Simulation summary

Within HISS, a (100) film of Zr₂Ge (about 10 Å thick) is found to have a density of electronic states g(E) within roughly 0.2 eV on either side of the Fermi level of 0.762 states/eV per atom.

Substitutional Hf on the Zr site in hexagonal Cu₂Au₃Zr₃ [P6̄2m] (1 in 9) was studied in GGA-PBEsol, where its density of electronic states g(E) within roughly 0.4 eV on either side of the Fermi level equals 0.882 states/eV per atom.

Within r2SCANh, substitutional Te on the S site in monoclinic Ag₃SbS₂Se₂ [C2] (1 in 8) (remark: doubtful) is found to have a calculated largest gap near E_F of 0.732 eV.

Hf4FeSi [P4/mcc] was studied in LDA, where its density of electronic states g(E) within roughly 0.4 eV on either side of the Fermi level equals 1.029 states/eV per atom.

Substitutional Li on the Ag site in orthorhombic Ga₂AgPtSr [Cmme] (1 in 6) was studied in r²SCAN, where its substitution energy E_sub equals -0.02 eV.

Within r²SCAN, a neutral native Mg interstitial in monoclinic Cd₅MgTe₆ [P2] (24-atom cell, from the pure elements) (remark: doubtful) is found to have an energy of formation of 1.88 eV.

A sheet of monoclinic Sn₃S₄Se₂ [C2/m] (1 layer) was studied in r2SCAN+D3(BJ), where its hole effective mass (harmonic mean over directions) equals 0.418 m_e.

The (112̄0) surface plane of trigonal GaBiTeO₆ [P312] (7.8 Å film) was studied in GGA-PBEsol, where its CBM depth below vacuum equals 5.17 eV.

Substitutional C on the N site in rhombohedral TiZr₃N [R3̄m] (1 in 7) was studied in LDA, where its density of electronic states g(E) within roughly 0.4 eV on either side of the Fermi level equals 0.969 states/eV per atom.

A (100) film of Ag₂Pd₅Sc (about 8 Å thick ({110} on the underlying tetragonal axes), with Zn for the outermost Ag) was studied in r²SCAN, where its density of electronic states g(E) within roughly 0.2 eV on either side of the Fermi level equals 0.286 states/eV per atom.

Within HSE06+D3(BJ), a neutral vacant Hf site (site 1 of 4) in trigonal ZrHf₄SSe₉ [P3m1] (45-atom cell) (remark: doubtful: the moment doesn't fit the electron count, so bands are partly filled on this k-mesh) is found to have a calculated HOMO-LUMO gap of 0.000 eV, a M_tot per cell of 3 μB and a largest atomic spin magnetic moment of 0.393 μB.

Within GGA-PBEsol, orthorhombic Sn₃Co₂Fe₂Cu₂Ge [Pmm2] is found to have a calculated energy band gap of 0.00 eV.

A neutral vacant Ga site (site 2 of 5) in tetragonal Ga₁₂TiY₃ [P4/mmm] (32-atom cell, from the pure elements) was studied in r2SCAN+D3(BJ) (remark: doubtful), where its energy of formation equals 0.46 eV.

Within r²SCAN, monoclinic AlGa₂AsTeS₂ [Cm] is found to have a bulk elastic modulus of 48 GPa.

Within GGA-PBEsol, tetragonal PtPd₃La₄Ge₄N₄ [I4̄2m] is found to have a V/N of 17.1 A^3/atom.

Within TASK, a (001) film of PbBa₄At₄ (about 11 Å thick (on the ordered crystal's own axes)) is found to have a calculated smallest valence-to-conduction band gap at the same k-point of 1.292 eV.